Simulation summary

With r²SCAN, we obtain for monoclinic Cu6P2Se5S3 (Pm) a Young's modulus of elasticity of 90 GPa.
With r²SCAN, we obtain for the (0001) surface of Pd2Te3Se (P-3m1) a WF of 4.8 eV.
Calculations on the (10-13) surface plane of hexagonal MoBeN2 (P63mc) with r²SCAN (remark: may be polar) yield a surface energy γ of 2.8 J/m².
With r2SCAN+rVV10, we obtain for monoclinic In3AuAg2O6 (C2/m) a magnetization M of 0.0 μB/atom.